Calculated properties

[DFT-PBE] WHfO4 [Pc]: volume = 11.7 Å³/atom
[PET-OMAD-S+D3(BJ) (machine-learned potential)] ordered Mg0.5Zn0.5Se [P3m1], -0.8% biaxial strain in the (0001) plane: volume = 23.2 Å³/atom